Simulation summary

DFT-r2SCAN predicts that interstitial H in amorphous In-Sn-Zn oxide (In:Sn:Zn = 3:1:2) (charge -1, with H bonded to In at 1.83 Å, In at 1.88 Å, and 2.45 Å from the nearest O) (remark: a learned potential made the glass; this method's wavenumbers just missed their lab check) has a maximum harmonic vibrational wavenumber of H of 1543 cm^-1 and a Bader charge of the hydrogen atom of -0.40 e.
HSE06 on r²SCAN geometries predicts that substitutional Sc on the Si site at the C core of the basal 90° Shockley partial dislocation in SiC (P63mc) (4H polytype, Burgers vector 1/3⟨1-100⟩, line along ⟨11-20⟩, glide plane (0001), core structure: glide set, with the single-period reconstruction, one defect per 12.3 Å of line) (remark: the same calculation in r2SCAN missed its lab check in Si) has a binding energy to the dislocation in charge state -1 (positive = attractive) of 1.16 eV and a binding energy to the dislocation in charge state 0 (positive = attractive) of 2.08 eV.
DFT-PBEsol gives CaO (Fm-3m) (in shear on (001) along [110], other stresses relaxed) (remark: the same calculation in r2SCAN missed its lab check) an ideal shear strength (first maximum of the true stress) of 13.2 GPa.
harmonic transition-state theory on RPBE//rev-vdW-DF2 predicts that the step cyclo[C(CH2)CHCHCHCH]* → cyclo[C(CH)CHCHCHCH]* + H* on silicon-terminated HfSi(210) (axes b < c < a) has a log10 of the forward rate constant in s⁻¹ at 200 °C of 0.2, a log10 of the forward rate constant in s⁻¹ at 300 °C of 2.4, a log10 of the forward rate constant in s⁻¹ at 400 °C of 4.0, a log₁₀(k_−1/s⁻¹), reverse step, per site with θ = 1 for each reacting adsorbate, T = 300 °C of 7.4 and a log10 of the reactive sticking coefficient at 300 °C of -6.1.
LAK on r²SCAN geometries gives an O atom (bonded to 4 In and 1 Zn; to 3 In and 1 Zn without the defect; 3.40 Å from the defect) at an O vacancy holding one H (charge -1; as H on metal; the missing O was bonded to 3 In and 1 Zn; nearest metals In at 1.8 Å, In at 2.3 Å, Zn at 2.7 Å, In at 3.7 Å and In at 3.8 Å) in In-Zn-O in the amorphous phase (In:Zn at. ratio 2:1) (remark: such values missed their lab check; a learned potential made the glass; it may ionize in a larger cell; metals trap two of the electrons, and in HSE06 such forms are almost never as stable as charge +1) a ¹⁷O quadrupole coupling C_Q (eQV_zz/h) of -1.35 MHz.
DD-PBE0 on HSE06 geometries predicts that iron substituting for silicon in zinc-blende Si0.5Ge0.5 (F-43m) (an ordered alloy, charge 0, spin 2, about C3v symmetry, nucleus: Si with 4 Ge at 2.40 to 2.42 Å, 3.92 Å from the atom with the most spin, mean of 3 alike) has a Voronoi spin population of the atom of 0.014 electrons.
ωB97M-V/SMD//B3LYP-D4 with no outer waters gives the aqueous [Cr(HSO4)(H2O)5]²⁺ ion (octahedral, quartet, ligand bound by 1 sulfuryl O, protonated at sulfuryl O; ligand, in any protonation state: sulfate) a Wiberg bond order from Cr to the ligand's sulphuryl O of 0.43, a smallest Wiberg bond order among the Cr–OH2 bonds of 0.34 and a maximum Cr–OH₂ Wiberg bond index of 0.38.
RPBE//rev-vdW-DF2 predicts that the reaction Al(CH3)2Cl* → Al(CH3)Cl* + CH3* on Al/Ni-terminated NiAl(110) precovered with 3.0 (EtCp) per nm² (1.64 nm² cell) has an E_a,app (from the gas-phase reactant) of 1.68 eV.
HSE06 (relaxed in HSE06) + transition-state theory with r²SCAN prefactors predicts that Cl_i in a-Ga-Zn-O (Ga:Zn = 1:2) (mean over sites) (remark: a learned potential made the glass; not checked against measurements; a lower hop is often missed; one hop doesn't show how mobile it is) has a lg of the lowest-barrier Cl migration-hop rate in s⁻¹, charge -1, at 100 °C of 0.9, a lg of the lowest-barrier Cl migration-hop rate in s⁻¹, charge -1, at 250 °C of 4.2 and a lg of the lowest-barrier Cl migration-hop rate in s⁻¹, charge -1, at 400 °C of 6.1.
optB88-vdW//rev-vdW-DF2 gives the reaction Rh(EtCp)(cod)* + O* → Rh(cyclo[CCH2CH2CHCHCH2CH2CH])(EtCp)* + OH* on Rh(211) precovered with 7.9 O per nm² (1.78 nm² cell, cod: 1,5-cyclooctadiene) (remark: the same calculation in rev-vdW-DF2 missed its lab check on clean surfaces' barriers; the layer rearranges into a higher form than its reference, and a lower one may exist; the barrier may be too high, as the path starts above the reactants' lowest state; the surface itself rearranges) an activation barrier from reactants adsorbed at infinite separation of 1.73 eV.
HSE06 ΔSCF on r²SCAN+rVV10 geometries gives a C atom (in C7H12NOZr; bonded to 3 H and N; one of 2 alike) of the adsorbed product of the step O-Zr(C5H5)(NMe2)2* + H2O → O-Zr(C5H5)(NMe2)(OH)* + HNMe2 (earlier: ZrCp(NMe2)3 binds at O-H and loses NMe2 as HNMe2) on hydroxylated monoclinic HfO2(-111), with 2.3 terminal OH and 2.3 bridging OH per nm² (coverage 0.76 per nm²) (remark: not checked against measurements; the product may have lower forms) a ΔBE(C 1s) relative to C bound to 3 H and N in CpZr(NMe2)3 vapor of -0.40 eV.
rev-vdW-DF2 predicts that the band of the umbrella of CH3 bonded to Pt (the higher in wavenumber of 2 such; one mode per cell) at the reacting site after the step Pt(MeCp)Me3 → C9H15Pt* + H* (Pt(MeCp)Me3 dissociates at a C-H bond of the ring's methyl) on Ir(111), with a quarter layer of O in fcc hollows (2×2) (1.0 nm² cell) (remark: such values missed their lab check in r2SCAN+rVV10; the product may have lower forms) has a harmonic vibrational wavenumber ν̃ of 1244 cm^-1.
r²SCAN+rVV10 predicts that the reaction Nb-O + H2S → Nb-SH + H-O of one molecule with one Nb-O bond in Nb2O5 glass (at one 1.83 Å bond picked for a low product, with the attacked Nb bonded to 5 O, and the leaving O to 2 Nb at an angle of 109° to the bond) (remark: a learned potential made the glass) has a calculated zone-center band gap of the bare supercell before adding the molecule of 3.30 eV and a calculated zone-center band gap of the supercell with the intact molecule next to the reaction site of 3.09 eV.
r²SCAN on r²SCAN+rVV10 geometries gives a surface O atom (bonded to H and Al, and to Si of the adsorbate; accepting an H bond from O, donating an H bond to Cl; 0.2 Å above the adsorbate-free surface's top heavy atom) beside reacted SiMe3Cl (split into C3H9Si (on O) and Cl (on Al)) on hydroxylated (1-102)-oriented α-Al2O3 slab with 4.1 singly coordinated and 4.1 bridging OH groups per nm² (coverage 0.82 per nm²) (remark: other products may be lower) a ground-state QTAIM charge of O of -1.55 e and a final-state Bader charge of O, including the core-hole charge of -0.93 e.
harmonic transition-state theory on rev-vdW-DF2 gives the reaction Ti(CH3)2Cp2* → Ti(CH2)(CH3)Cp2* + H* on Si-terminated C54-TiSi2(111) precovered with 13.2 H per nm² (1.82 nm² cell) (remark: this method missed its lab check on clean surfaces' barriers; the layer has a lower arrangement that the search missed; the barrier may be too high, as the path starts above the reactants' lowest state; the surface itself rearranges; counts from the reactant's rearranged layer; the top may be too high, as its layer is in a higher form than the reactant's; the search may have missed a lower arrangement of the layer; may include a further rebuilding of the surface; only an estimate, as no saddle converged; may be too fast, as any rise to the separated fragments isn't counted) a log10(s_r) at 300 °C, with s_r the reactive sticking coefficient without blocking by the layer of -16.6.
RPBE on r²SCAN geometries predicts that calcium substituting for hafnium in HfC (Fm-3m) (rich limits set by the pure elements or spontaneous vacancies, ignoring other compounds) (remark: not checked against measurements) has a dissolution energy of Ca from bulk Ca (Hf-rich) of 3.61 eV and a dissolution energy of Ca from bulk Ca (C-rich) of 2.49 eV.